Computed values

- β-Si3N4(0001) surface with 6.0 NH2/nm² and 6.0 NH/nm², reaction N-H* + Al(OiPr)3 → N-Al(OiPr)2* + iPrOH (first ligand exchange), slab area 1.50 nm² per cell: r2SCAN+rVV10 (remark: this method missed its lab check on barriers) forward barrier from the adsorbed state 1.16 eV, saddle-point energy relative to the reactant asymptote -1.22 eV, backward activation energy from the adsorbed product complex 0.38 eV
- H-passivated GaN(000-1), reaction NH2(g) + H* → NH3(g) (abstraction by a radical) at a surface N atom, θ_H = 0.75 ML, cell area 1.05 nm²: r2SCAN+rVV10 (remark: this method missed its lab check on barriers) Ea (relative to the adsorbed state) 0.37 eV, ΔETS with reactants at infinite separation as reference -0.09 eV, backward barrier from the adsorbed products 0.46 eV, max(Ej − Ei) over all states i and later states j of the reaction path, including the desorbed state 0.46 eV
- HfO2 on SiO2 (both amorphous), Hf atom (bonded to 6 O at 2.01 to 2.22 Å; 4.2 Å from the defect's centre; 1.5 Å into the amorphous HfO2 from the interface) at interstitial O (charge -2; 0.3 Å into the amorphous SiO2 from the interface) in a stack: HSE06 ΔSCF (remark: atoms' shifts narrowly missed their lab check; one small model of the interface; includes a wider rearrangement of the stack; atoms move off their sites; the frozen core made Hf's shifts 21% too large in test molecules) Hf 4f binding energy shift with respect to the same atom without the defect -0.29 eV
- diamond-cubic Ge in Fd-3m, S on Ge's site next to interstitial H, at the measured lattice, charge +1, C3v symmetry, local vibrational mode: the highest of 3, mainly a stretch of Ge-H: RPBE (remark: the cell may be too small) harmonic mode frequency ω (64-site supercell, Brillouin zone sampled at one point) 2060 1/cm
- tetragonal (P42/nmc) Hf0.25Zr0.75O2 with Al on 6.25% of the cation sites and compensating vacancies on 1.56% of the O sites, stress-free, one quasi-random Zr23Hf7Al2O63 cell: r2SCAN+rVV10 crystal density 6.897 g/cm3
- gaseous Si(OEt)2, name: diethoxosilicon: binary-encounter-Bethe (BEB) theory on G0W0 levels//ωB97X-D3(BJ) (remark: not checked against measurements) electron energy at the ionization cross section maximum 76 eV
- zircon (ZrSiO4), lanthanum substitutional on zirconium complexed with hydrogen in an interstitial position (La_Zr–H_i), charge -1, spin 1/2, about C1 symmetry, nucleus: O with 1 Si at 1.61 Å and 2 Zr at 2.20 to 2.22 Å, 2.22 Å from the atom with the most spin: HSE06 hybrid DFT (remark: this charge is never the stable one) PAW-sphere p spin population of the atom 0.001 electrons
- A-type lanthana, hafnium substitutional on lanthanum complexed with an yttrium substitutional on lanthanum (HfLa–YLa), charge 0, spin 1/2, about C1 symmetry, nucleus: La with 7 O at 2.34 to 2.67 Å, 6.59 Å from the atom with the most spin: DD-PBE0 on HSE06 geometries net unpaired spin inside the atomic Voronoi polyhedron 0.005 electrons